Computed values

formula, symmetry, system, theory, "near-Fermi-level density of states (DOS, window half-width ≈ 0.4 eV) [states/eV per atom]"
Nb2CP MAX phase, -, -, r2SCAN, 0.331
Y5AgZn2, "Fmmm, #69", "neutral V_{Y} (15-fold site), calculated in a cell of 32 atoms", LDA, 1.241